First-principles data

Task: estimate the PBEsol on rescaled r2SCAN geometries result for the N-S pair (interstitial N and S on Ru's site) in elemental ruthenium (P6_3/mmc) (supercell, N_sites = 96) (remark: not checked against measurements; the interaction reaches far, so further shells and periodic images may matter; only an order of magnitude, with no vibrational entropy).
Answer: log10 of the equilibrium pairing constant (the pairs' concentration over the product of the lone atoms', all per host atom, in dilute solution at 100 °C) 13.0 and log10 of the equilibrium pairing constant (the pairs' concentration over the product of the lone atoms', all per host atom, in dilute solution at 400 °C) 7.3

Task: estimate the rev-vdW-DF2 result for an ordered monolayer of the phosphonic acid C11H26NO3P (R-PO(OH)2 → RPO3H* + H*, R = 11-aminoundecyl, H* on a surface anion) on unmodified WO3(001) in the monoclinic phase (molecular coverage 3.69 nm⁻², 2 per periodic cell) (remark: this kind of calculation missed its lab check; such changes were mostly too negative; protons moved, so the layer isn't quite the equation's product).
Answer: change in work function on coating (the step in the vacuum level, with no band bending) -1.72 eV

Q: What does r2SCAN+rVV10 give for Mn_Al at the 180° (11-20) domain wall in wurtzite AlN (armchair domain wall, defect charge -1, wall area per defect 107 Å², moving as a flat plane) (remark: not checked against measurements; uncorrected for its images' field, which can attract the wall)?
A: The barrier for the wall to step through the defect (easier direction) is 1.942 eV, the barrier for the wall to step through the defect (harder direction) is 1.942 eV, the highest overall climb for the wall to pass the defect (easier direction) is 2.143 eV and the highest overall climb for the wall to pass the defect (harder direction) is 2.143 eV.

Q: What does rev-vdW-DF2 give for Co(acac)3 adsorbed on Co/Si-terminated CoSi(100) precovered with 20.5 Co per nm² (1.56 nm² cell, acac: acetylacetonate) (remark: this method missed its lab check on clean surfaces)?
A: The adsorption energy (negative if bound) is -2.79 eV and the change in adsorption energy from the clean surface (positive if weaker) is -0.63 eV.